First-principles data

AgCdHgAlS4 (Ama2) by DFT (PBEsol) => mean atomic volume 23.0 Å^3/atom